Compound  Space group  Method  D_calc [g/cm3]  Energy relative to the most stable decomposition products [meV atom⁻¹]  Cohesive energy [eV atom⁻¹]  Total DOS at the Fermi energy [per eV per atom]
Fe7W3Si2  P3m1  r2SCAN meta-GGA  11.13  50  5.60  0.53